DFT results

r2SCAN+rVV10 predicts that Sr(OH)2 (strontium dihydroxide) (space group Pnma) has a volume of 11.4 Å³/atom. HSE06 predicts that Ra2Sr(O2)3 (space group C2/m) has a volume of 16.7 Å³/atom.